Compound & Space group & Case & Functional & Remark & Result \\
\hline
(1 0 1)-oriented monoclinic Zn2Cd2TeSe3 surface & C2 & terminated by ZnSe over Cd2TeSe & r2SCAN+rVV10 & - & scalar surface stress ½ Tr f (positive if tensile) 0.3 N/m \\
hexagonal Nb2CP & P63/mmc & - & r2SCAN & - & volume 13.7 Å³ per atom \\
(1 0 0)-oriented orthorhombic PdZrSb surface & Pnma & terminated by Zr over Pd & r2SCAN & - & change in distance of the outermost Zr atoms from the slab midplane on relaxation -0.51 Å \\
cubic V2HfO7 & Pa-3 & vanadium-on-Hf antisite & r2SCAN with HSE06 band edges & - & full width at half maximum of the emission band at room temperature for hole capture at charge 0 0.61 eV \\
rhombohedral YRbO2 & R-3m & substitutional Cr on the Y site & HSE06 & - & (0/−) CTL above the VBM 3.94 eV; (0/−) CTL below the CBM 1.22 eV \\
monoclinic ZrO2 & P21/c & complex of substitutional Y on the Zr site and substitutional Nb on the Zr site & PBE0 & - & (+/0) CTL above the VBM 0.71 eV; (0/−) CTL above the VBM 4.40 eV; (−/2−) CTL above the VBM 5.02 eV \\
monoclinic TaGaSrO5 & C2/c & vacancy on the Ga sublattice & r2SCAN with HSE06 band edges & further charges may be stable & zero-phonon transition energy for electron capture by the q = +1 defect 3.41 eV; reorganization energy for electron capture by the q = +1 defect 1.47 eV; mean energy of the phonons coupled to electron capture by a center of charge +1 78 meV; classical barrier height Eb for radiationless electron capture at defect charge +1 0.64 eV; emission peak energy for radiative electron capture in charge state +1 1.94 eV; FWHM at room temperature of the luminescence from electron capture by a centre of charge +1 0.84 eV \\
(1 1 0)-oriented tetragonal CuSr2Ge2O7 surface & P-421m & terminated by Sr over 2 O, from the bulk band edges & HSE06 & - & E_vac − E_VBM 6.11 eV \\
(1 1 1)-oriented orthorhombic Sn5CaSr2 surface & Cmcm & terminated by Ca over Sr & r2SCAN & - & surface energy γ 0.49 J/m^2 \\
tetragonal Bi4ZnMgCa2 & I-4m2 & neutral vacancy on the Mg sublattice, Mg-rich & r2SCAN+rVV10 & - & defect formation enthalpy ΔHf 1.06 eV \\
zinc blende GaSb & F-43m & Co in an interstitial position, in the growth that favours it most & r2SCAN+rVV10 with HSE06 band edges & further charges may be stable & formation energy for EF in the middle of the band gap 2.32 eV \\
hexagonal GaN & - & complex of substitutional P on the N site and substitutional Ca on the Ga site & HSE06 & Ca_Ga–P_N can rearrange into a lower defect & metastable (4+/3+) CTL above the VBM 0.47 eV; metastable (4+/3+) CTL below the CBM 2.72 eV; metastable (3+/2+) CTL above the VBM 0.51 eV; metastable (3+/2+) CTL below the CBM 2.68 eV; metastable (2+/+) CTL above the VBM 0.17 eV; metastable (2+/+) CTL below the CBM 3.03 eV \\
(10-11)-oriented trigonal Al2MgSi2 surface & P-3m1 & terminated by Al over Si & r2SCAN & - & surface energy γ 0.71 J/m^2 \\
sinoite (Si2N2O) & - & silicon–oxygen divacancy & HSE06 & the host may rearrange around v_O–v_Si(+2); a lower state of v_O–v_Si(+2) may be missing; v_Si can rearrange into a lower defect & Eb (energy released on pairing) for (V_O-V_Si)^•• formed from V_O^•• + V_Si^× 4.36 eV \\
(0 0 1)-oriented triclinic Ta3S5 surface & P1 & terminated by Ta over S and S and, on the other side, terminated by S over S, Ta and S & r2SCAN & - & mean surface energy γ 1.13 J/m^2; mean direction-averaged surface stress (tensile positive) 0.1 N/m \\
monoclinic ZrHfO4 & Pc & complex of a vacancy on the Hf sublattice and substitutional W on the Hf site, an ordered alloy & HSE06 & W_Hf–v_Hf can rearrange into a lower defect; v_Hf can rearrange into a lower defect; a level of W_Hf–v_Hf may be missing & Eb (energy released on pairing) for (W_Hf-V_Hf)′′ formed from W_Hf^•• + V_Hf′′′′ 1.69 eV; Eb (energy released on pairing) for (W_Hf-V_Hf)′′′ formed from W_Hf^• + V_Hf′′′′ 0.87 eV \\